DFT results

OFR2 run on ordered GeS₀.₂₅Te₀.₇₅ (R3m), +1% (0001) biaxial strain finished: energy relative to the unstrained cell = 0.778 meV/atom, mean in-plane stress, positive in tension = 0.662 GPa
PET-OMat-S+D3(BJ) (machine-learned potential) run on cinnabar-type HgSe, [112̄0]–[11̄00] shear strain: +3.6% finished: energy relative to the unstrained cell = 1.623 meV/atom, shear stress = 0.569 GPa
PET-MAD-S 1.6 (machine-learned potential) run on V₂GaC (P6₃/mmc), under uniaxial strain of +1% in the [11̄00] direction finished: energy relative to the unstrained cell = 0.876 meV/atom, uniaxial stress, positive in tension = 2.414 GPa
r²SCAN run on Sn3Ge12Pb (P3m1), -0.5% uniaxial strain along [11-20] finished: energy relative to the unstrained cell = 0.175 meV/atom, uniaxial stress, positive in tension = -0.400 GPa